DFT results

According to DFT-r2SCAN, C5 Nb1 Si4 (I-4m2, tetragonal) has a near-Fermi-level density of states (DOS, window half-width ≈ 0.4 eV) of 0.289 states/eV per atom.
At the DFT-HSE06 level, the neutral point defect V_La in intermetallic LaAu2Zn2 (I4/mmm, tetragonal) (25 atoms/cell) shows a near-Fermi-level density of states (DOS, window half-width ≈ 0.4 eV) of 0.466 states/eV per atom.
According to DFT-PBEsol, the point defect P_B in iron boride (Fe7B3) (P6_3mc, hexagonal) (on 1 of 12 sublattice sites) has a near-Fermi-level density of states (DOS, window half-width ≈ 0.4 eV) of 0.864 states/eV per atom, an electron spin polarization in an energy window around EF of -14.55 %, a net μ_spin per cell of 48.03 μB and a largest on-site spin moment of 1.937 μB.
According to DFT-r2SCAN, La substituting for Ta in A15 Ta3Au (Pm-3n) (1 in 24) has a near-Fermi-level density of states (DOS, window half-width ≈ 0.4 eV) of 0.961 states/eV per atom.